compound  space group  method  remark  result  experimental value
B2Be3Mo2  C2/m, No. 12  r2SCAN  -  bulk resistivity times mean free path along the axis where the product is largest 19.8 ×10⁻¹⁶ Ω m²  -
Ga5I6Na  C2/m, No. 12  r2SCAN+rVV10  -  Ga 4s orbital occupancy per atom 1.9; occupied Ga 4s band centre relative to the VBM -3.94 eV; Ga 4p orbital occupancy per atom 1.1; I 5p orbital occupancy per atom 5.2; occupied I 5p band centre relative to the VBM -2.66 eV  -
Ba2Te5UZn  Cmc21, No. 36  r2SCAN+rVV10  -  energy above the convex hull 4 meV per atom; cohesive energy 4.14 eV atom⁻¹; ρ 6.37 g cm⁻³; DFT+SOC formation energy -1.397 eV atom⁻¹  -
Al2Ir2PdZnZr3  Amm2, No. 38  r2SCAN  metallic, and in good metals electrons carry most of the heat  B/G ratio 2.77; longitudinal wave velocity 5.06 km/s; transverse elastic wave velocity v_t 2.50 km/s; Debye velocity 2.80 km/s; Debye characteristic temperature 323 K; κ_L,min 0.84 W/(m K)  -
Ni3Rh3Sc2  Pmmm, No. 47  r2SCAN  -  saturation magnetization 0.27 T; DOS spin polarization at E_F -26 %  -
MoNi6V  Pmm2, No. 25  r2SCAN  -  V_zz(V) 1.61 ×10²¹ V/m²; V-site field-gradient asymmetry parameter 0.51; V NQCC (absolute value) 2.02 MHz; highest zero-field quadrupole resonance frequency of the V nuclei 0.422 MHz; V_zz(Mo) 2.82 ×10²¹ V/m²; Mo-site field-gradient asymmetry parameter 0.75  -
Nb4Ta5Zr  P4/mmm, No. 123  r2SCAN  -  Zr 4d orbital occupancy per atom 3.1; mean energy of the filled zirconium 4d states measured from the Fermi level -1.48 eV; Ta 5d orbital occupancy per atom 3.9; mean energy of the filled tantalum 5d states measured from the Fermi level -1.62 eV; Nb 4d orbital occupancy per atom 4.3; mean energy of the filled niobium 4d states measured from the Fermi level -1.72 eV  -
Co2La3Si4  C2/m, No. 12  r2SCAN  -  V_zz(Co) -4.86 ×10²¹ V/m²; Co-site field-gradient asymmetry parameter 1; Co NQCC (absolute value) 49.4 MHz; highest zero-field quadrupole resonance frequency of the Co nuclei 9.45 MHz  -
Ca3P14  P21/c, No. 14  r2SCAN  -  P 3p orbital occupancy per atom 3.6; occupied P 3p band centre relative to the VBM -3.25 eV  -
Rb2MoO4  Pnma  r2SCAN with spin–orbit coupling  -  SOC-corrected r2SCAN band gap 5.04 eV  -
In2O3  Pbcn  r2SCAN  -  electron band mass 0.18 m0  In2O3 (Ia-3): electron mass = 0.3 m_e (density-of-states)
Ge2Mg3Ni2  Pbcm, No. 57  r2SCAN  -  Ni 3d partial density of states at the Fermi level per eV per Ni atom 0.31; Ge 4s partial density of states at the Fermi level per eV per Ge atom 0.035; Ge 4p partial density of states at the Fermi level per eV per Ge atom 0.32  -
VPd5Cu4  Pmma  r2SCAN  -  mean Bader effective charge Q_B of V 1.19 e; mean Bader effective charge Q_B of Pd -0.41 e; mean Bader effective charge Q_B of Cu 0.22 e  -
Co3PtSc2  R-3m, No. 166  r2SCAN  -  optical absorption per unit volume of a small spherical particle in water between 400 and 700 nm 15 μm²/μm³; optical absorption per unit volume of a small spherical particle in water between 700 and 1350 nm 3.7 μm²/μm³  -
Ca2PdZn4Si3  P-4m2  r2SCAN  -  ε_2^inter(3 eV) 19; ε_2^inter(5 eV) 8.5  -
Ba2MoO6Zr  I4/mmm, No. 139  r2SCAN+U  -  n-type DOS effective mass 1.6 m0; effective density of states in the conduction band at 300 K 5.2e+19 per cm³; energy distance to the next-lowest conduction band with the same spin orientation 0.82 eV; hole mass 4.6 m0; m_h* (DOS) 9.4 m0; VB effective density of states at 300 K 7.3e+20 per cm³  -